Simulation summary

## strontium telluride (SrTe₂) in I4/mcm, #140
SevenNet-0 (machine-learned potential) results
Voigt–Reuss–Hill shear modulus: 9.06 GPa
Young's modulus (Voigt–Reuss–Hill average): 24.93 GPa
second-order elastic constant C11: 43.09 GPa
second-order elastic constant C12: 39.18 GPa
second-order elastic constant C13: 23.87 GPa
second-order elastic constant C33: 44.10 GPa

## strontium phosphide (Sr₃P₄) in Fdd2, #43
HSE06@PBE results
theoretical band gap E_g: 1.5 eV